Simulation summary

formula; functional; ideal work of separation (W_sep) [J/m^2]; smallest cross-interface atomic separation [angstrom]; interface dipole barrier [eV]
monoclinic ZnV2O6 (001)/TiO2 (101) (P42/mnm); r²SCAN+rVV10; 1.81; 1.87; -1.17